First-principles data

HfPdCoGa intermetallic [F-43m, No. 216] was studied in optB88-vdW, where its net moment equals 0.1 μB per atom.

the iron molybdenum telluride Fe2MoTe6 [C2/m, No. 12] was studied in rVV10 (remark: doubtful: the cells may differ in a second way, such as a distortion that only some of them made, so their differences needn't come from the stated change), where its energy of formation equals 0.0 eV per atom.

Li2CuIn intermetallic [F-43m, No. 216] was studied in GGA-PBEsol, where its bulk modulus equals 54 GPa.

Ge1 La2 Mg1 O6 [R-3, No. 148] (-3% biaxial strain in the (0001) plane) was studied in r²SCAN, where its mean electron mass equals 1.05 electron masses.

Within r²SCAN, Ta3Mo4 intermetallic [I4mm, No. 107] is found to have a density of 13.27 g/cm³, a mean distance to the nearest neighbour of 2.759 Å, a lattice constant a of 3.204 Å, a lattice constant c of 22.59 Å and a shortest distance from Mo to another atom of 2.737 Å.

When unstrained Cu2ZnSiS4 (phase not stated) is measured, the optical gap is 3.25 eV (300 K, unpolarized, absorption). Cu2ZnSiS4 [Pc] (-1% uniaxial strain along [100]) was studied in r²SCAN, where its calculated band gap equals 2.2 eV.

Sn3GeTe4 [P2/c] was studied in MACE-MPA-0 (machine-learned potential), where its energy of formation equals -0.3 eV per atom.

Sr2LuBiO6 [C2/m] (+1.6% biaxial strain in the (010) plane) was studied in r²SCAN (remark: doubtful), where its mean electron mass equals 0.44 electron masses.

Within MACE-MPA-0 (machine-learned potential), the strontium iron aluminum selenide SrFeAlSe4 [P4/nbm, No. 125] is found to have a lowest optical phonon at the zone centre (negative if imaginary) of 46.81 cm⁻¹.

Ru3Ag2Mn7 intermetallic [P3m1, No. 156] was studied in GGA-PBEsol, where its energy of formation equals 0.2 eV per atom.

wurtz-kesterite Ag2ZnSiS4 was studied in HSE, where its volume equals 21 Å³ per atom.

Cd1 Cu2 Ge1 Se2 Te2 [C2, No. 5] was studied in HSE, where its calculated band gap equals 0.8 eV.

Within HSE12s, Ni5Ag3 intermetallic [Cmmm, No. 65] (on the lattice of Ni5Cu3) is found to have a density of states within about 0.2 eV of the Fermi level of 0.246 states/eV per atom, a spin polarisation near the Fermi level of -8.38 % and a largest spin moment on one atom of 1.038 μB.

Within vdW-DF2, InB4P3As2 [R3m] is found to have a volume of 17 Å³ per atom.

Ni5AgIn9 intermetallic [P31m, No. 157] was studied in HSE, where its calculated band gap equals 0.0 eV.

Within GGA-PBEsol, D022 niobium trialuminide (+2% biaxial strain in the (110) plane, other dimensions held) is found to have a density of states within about 0.2 eV of the Fermi level of 0.171 states/eV per atom, a mean Fermi velocity of 2.851 10⁵ m/s, an energy relative to the unstrained cell of 13.07 meV/atom and a mean in-plane stress, positive in tension of 6.365 GPa.

Within LDA, Al1 La1 O6 Sc1 Y1 [R3, No. 146] (-1% uniaxial strain along [11-20]) is found to have a volume of 12 Å³ per atom.

the molybdenum tungsten selenide MoWSe6 [P4mm, No. 99] was studied in WC (remark: doubtful), where its density of states within about 0.2 eV of the Fermi level equals 0.314 states/eV per atom.

the barium chromium sulfide BaCrS2 [P4/nmm, No. 129] was studied in HSE, where its net moment equals 1.0 μB per atom.

Within MACE-MPA-0+D3(BJ) (machine-learned potential), the sodium mercury gallium sulfide NaHg2GaS4 [I-42m, No. 121] (+2.25% biaxial strain in the (001) plane) (remark: doubtful: it relaxed to a cell whose proportions differ from the given one's by over 8%) is found to have a volume of 24 Å³ per atom.

HfZr3Co4 [Pmmm] was studied in BEEF-vdW (remark: doubtful), where its net moment equals 0.4 μB per atom.

Within MACE-MPA-0 (machine-learned potential), the lutetium nickel silicide LuNiSi [I4_1md, No. 109] is found to have an energy of formation of -0.8 eV per atom.

Co3NiAl2 intermetallic [Cm, No. 8] was studied in optB88-vdW, where its density of states within about 0.2 eV of the Fermi level equals 1.164 states/eV per atom, its spin polarisation near the Fermi level equals -44.09 % and its largest spin moment on one atom equals 1.051 μB.

the lithium lutetium palladium germanide LiLuPdGe [F-43m, No. 216] was studied in PBEsol+DMFT, where its calculated band gap equals 0.4 eV.

Within HSE, NiPdIn2 intermetallic [Pmm2, No. 25] (-1% biaxial strain in the (001) plane) is found to have a volume of 16 Å³ per atom.

CaB2Te4 [I4/m] was studied in GGA-PBEsol, where its energy of formation equals -0.1 eV per atom.

the cobalt indium titanium oxide CoIn2TiO6 [R3, No. 146] was studied in GGA-PBEsol, where its largest spin moment on one atom equals 2.516 μB.

the strontium lead arsenide SrPb2As2 [P-3m1, No. 164] was studied in GGA-PBEsol, where its elastic constant C44 equals 17.73 GPa and its Poisson's ratio (Hill average) equals 0.406.

mu-Ta7Co6 (at 6 GPa) was studied in TM, where its density of states within about 0.4 eV of the Fermi level equals 0.991 states/eV per atom.

Bi1 S1 Sc4 Se1 Te1 [P2/m, No. 10] was studied in r²SCAN, where its calculated band gap equals 0.0 eV.

Al1 As1 In2 P2 [P3m1, No. 156] was studied in PET-OMAD-S (machine-learned potential), where its shear modulus (Hill average) equals 30.47 GPa, its Young's modulus (Hill average) equals 79.12 GPa, its elastic constant C11 equals 111.7 GPa, its elastic constant C12 equals 44.98 GPa, its elastic constant C13 equals 37.59 GPa and its elastic constant C33 equals 125.4 GPa.

Within GGA-PBEsol, Fe5Si7 [I4mm] (-1% biaxial strain in the (001) plane) is found to have a volume of 12 Å³ per atom.